the gas-phase ligand exchange ZrHCl3 + BH3 → ZrH2Cl2 + BH2Cl
functional: collision-limit rate theory on r2SCAN-D4//ωB97X-D3(BJ)
remark: not checked against measurements; no saddle was found, and the real rate may be far lower; the pair may be trapped as a complex
log10 of an upper bound on the high-pressure-limit rate coefficient in cm³ molecule⁻¹ s⁻¹ at 100 °C: -24.6
log10 of an upper bound on the high-pressure-limit rate coefficient in cm³ molecule⁻¹ s⁻¹ at 200 °C: -21.1
log10 of an upper bound on the high-pressure-limit rate coefficient in cm³ molecule⁻¹ s⁻¹ at 300 °C: -18.8
log10 of an upper bound on the high-pressure-limit rate coefficient in cm³ molecule⁻¹ s⁻¹ at 400 °C: -17.2

the gas-phase ligand exchange HfH3F + AlH3 → HfH4 + AlH2F
functional: collision-limit rate theory on PW6B95-D3(BJ)//ωB97X-D3(BJ)
remark: not checked against measurements; no saddle was found, and the real rate may be far lower; the pair may be trapped as a complex
log10 of an upper bound on the high-pressure-limit rate coefficient in cm³ molecule⁻¹ s⁻¹ at 100 °C: -18.7
log10 of an upper bound on the high-pressure-limit rate coefficient in cm³ molecule⁻¹ s⁻¹ at 200 °C: -16.7
log10 of an upper bound on the high-pressure-limit rate coefficient in cm³ molecule⁻¹ s⁻¹ at 300 °C: -15.4
log10 of an upper bound on the high-pressure-limit rate coefficient in cm³ molecule⁻¹ s⁻¹ at 400 °C: -14.4